First-principles data

When Li4TiO4 (lithium orthotitanate) (Cmcm, #63) is calculated with HSE06 hybrid DFT, the calculated bandgap is 6.5 eV. When Cs2RbCu3P2 (R-3m, #166) is calculated with r2SCAN meta-GGA, the magnetic moment is 0.0 μ_B/atom. We ran r2SCAN+rVV10 on BaSiF6 (barium fluosilicate) (R-3m, #166) (remark: without LO-TO splitting) and found that its ω_max(Γ) is 720 1/cm. We ran r2SCAN+rVV10 on ZrSn(BO3)2 (R-3, #148) and found that its magnetic moment is 0.0 μ_B/atom. When Sr3B2Se6 (R-3c, #167) is calculated with HSE06 hybrid DFT, the calculated smallest valence-to-conduction band separation at the same k-point is 3.03 eV. We ran HSE06 hybrid DFT on ordered In0.5Ga0.5Cl2 (Pnna, #52) and found that its calculated smallest valence-to-conduction band separation at the same k-point is 4.09 eV. We ran GGA-PBEsol on Ca2Cu3ZnSi4 (P-4m2, #115) and found that its density ρ is 4.64 g cm⁻³ and its D(EF) is 0.26 per eV per atom. When NaGaI4 (Pmn2_1, #31) is calculated with r2SCAN+rVV10, the magnetic moment is 0.0 μ_B/atom. We ran GGA-PBEsol on Li3AlF6 (lithium aluminum hexafluoride) (R-3, #148) and found that its density ρ is 2.79 g cm⁻³. We ran DD-r2SCANH with spin-orbit coupling on beta-LiRhO2 and found that its DD-r2SCANH minimum direct gap minus fundamental gap is 0.00 eV. When Hf2MoB2 (Cmmm, #65) is calculated with PBEsol with the coupling to phonons, the linear specific heat coefficient is 10.88 mJ/(mol K²). When WBeB (P-6m2, #187) is calculated with GGA-PBEsol, the E_f is -0.3 eV atom⁻¹. We ran r2SCAN, from the optical spectrum on YThSbTe (R3m) and found that its intraband plasma frequency is 4.48 eV. When ThPd2Tl (Fm-3m, #225) is calculated with r2SCAN meta-GGA, the density ρ is 12.61 g cm⁻³, the formation energy ΔEcp relative to the most competing phases is 101 meV/atom, the cohesive energy Ec is 4.67 eV atom⁻¹ and the D(EF) is 0.87 per eV per atom. When Ni4AlB4 (Immm) is calculated with r2SCAN meta-GGA, the rigidity modulus is 105.2 GPa and the tensile modulus is 274 GPa. When TlCu3Se2 (C2/m, #12) is calculated with r2SCAN meta-GGA, the average volume per atom is 20 Å^3/atom.